First-principles data

| Formula | Symmetry | Case | Functional | Remark | Result |
|---|---|---|---|---|---|
| CdGa2GeO6 | C2/c, no. 15 | - | LDA | doubtful: it includes the strain energy of another functional's geometry | ΔH_f -1.83 eV/atom |
| Mn2Fe | C2/m, no. 12 | (001)-oriented surface, thickness t = 11.2 Å | r2SCAN | - | calculated band-gap energy 0.00 eV |
| Y2Sc2GaN5 | R3m, no. 160 | neutral V_Y (site 2 of 2), 30-atom supercell, referenced to the pure elements | HSE06 | doubtful: it includes the strain energy of another functional's geometry | ΔE_f 10.12 eV |
| W2Ru3Ir3 | P-6m2, no. 187 | Hf_W (site 1 of 2), sublattice concentration 1/6 | PBEsol | - | DOS within ~0.4 eV of E_F 0.735 states/eV per atom |